Computed values

r2SCAN meta-GGA run on La2Ru (Pnma, orthorhombic) finished: ε2^inter(0.5 eV) = 60, ε2^inter(0.75 eV) = 42, ε2^inter(1 eV) = 29, ε2^inter(1.25 eV) = 28, ε2^inter(1.5 eV) = 24, ε2^inter(2 eV) = 21
r2SCAN+rVV10 run on Mg2Te6Tl3U (C2/m, monoclinic) finished: m*_DOS (electrons) = 3.6 m₀, effective density of states in the conduction band at 300 K = 1.7e+20 cm^-3, energy offset of the next same-spin conduction band = 0.08 eV, hole mass = 3.4 m₀, hole DOS mass mdh = 3.9 m₀, VB effective density of states at 300 K = 2e+20 cm^-3
r2SCAN meta-GGA run on Cu2PdPt (P4/mmm, tetragonal) finished: resistivity × MFP, worst axis = 10.6 ×10⁻¹⁶ Ω m²
HSE06 hybrid DFT run on Mo15Se19 (R-3c, rhombohedral) finished: calculated bandgap energy = 0.00 eV
r2SCAN meta-GGA run on Al2NiTi6 (P-62m, hexagonal) finished: N_3d(EF) of Ti in states/(eV·Ti atom) = 1.16, N_3d(EF) of Ni in states/(eV·Ni atom) = 0.30, N_3p(EF) of Al in states/(eV·Al atom) = 0.25
r2SCAN meta-GGA run on Fe6In6Y (Immm, orthorhombic) finished: number of 4d electrons per yttrium atom in filled states = 2.4, occupied Y 4d band centre relative to EF = -2.20 eV, number of 3d electrons per iron atom in filled states = 6.7, occupied Fe 3d band centre relative to EF = -2.52 eV, number of 5s electrons per indium atom in filled states = 1.2, occupied In 5s band centre relative to EF = -5.83 eV
r2SCAN+rVV10 run on C11H16Cl4 (P2_1, monoclinic) finished: average volume per atom = 10.2 Å^3/atom
r2SCAN meta-GGA run on ZrCu2Cd (Fm-3m) finished: reflectance at 450 nm = 44 %, reflectance at 550 nm = 38 %, reflectance at 633 nm = 45 %, reflectance at 650 nm = 49 %
r2SCAN meta-GGA run on Ni2Ge (P21/m) finished: number of 3d electrons per nickel atom in filled states = 8.9, occupied Ni 3d band centre relative to EF = -2.11 eV, number of 4s electrons per germanium atom in filled states = 1.5, occupied Ge 4s band centre relative to EF = -9.69 eV, number of 4p electrons per germanium atom in filled states = 3.1, occupied Ge 4p band centre relative to EF = -4.45 eV
HSE06 hybrid DFT run on Al2As2Ba (P2_1/c, monoclinic) finished: calculated Eg^dir = 1.68 eV, calculated band gap with SOC = 1.51 eV
r2SCAN meta-GGA run on BeOs4Ti5 (P4/mmm, tetragonal) finished: unscreened intraband plasma energy = 2.70 eV, lowest principal unscreened plasma frequency = 2.20 eV, lowest volume plasmon energy Ep = 14.67 eV, fraction of incident sunlight absorbed by an opaque specimen = 46 %, visible light transmittance of a 10 nm film = 11 %, hyperbolic window width = 0.00 eV
r2SCAN+U run on F11Np2U (Ibam, orthorhombic) finished: plasma frequency ωp = 0.34 eV, rms Fermi velocity ⟨v_F²⟩^(1/2) = 0.52 ×10⁵ m/s, ρ0 × λ = 239 ×10⁻¹⁶ Ω m², ωp,min = 0.04 eV, maximum plasma frequency = 0.51 eV, product of bulk resistivity and mean free path (ρ0λ) along the optimal axis = 116 ×10⁻¹⁶ Ω m²
r2SCAN meta-GGA run on BaHgIn3 (I4mm, tetragonal) finished: ε2^inter(0.5 eV) = 31, ε2^inter(0.75 eV) = 17, ε2^inter(1 eV) = 18, ε2^inter(1.25 eV) = 24, ε2^inter(1.5 eV) = 31, ε2^inter(2 eV) = 20
r2SCAN meta-GGA run on U3Fe2Ge7 (Cmmm) finished: ε2^inter(3 eV) = 15, ε2^inter(5 eV) = 13
r2SCAN meta-GGA run on MgNiSrZn2 (Imm2, orthorhombic) finished: unscreened intraband plasma energy = 5.15 eV, lowest principal unscreened plasma frequency = 4.67 eV, lowest volume plasmon energy Ep = 11.14 eV, Q_LSP (−ε′/ε″) at 633 nm = 0.77, fraction of incident sunlight absorbed by an opaque specimen = 27 %, visible light transmittance of a 10 nm film = 30 %
r2SCAN meta-GGA run on La3MgPd12 (P4/mmm, tetragonal) finished: mean imaginary part of the interband dielectric function from 800 to 2500 nm = 12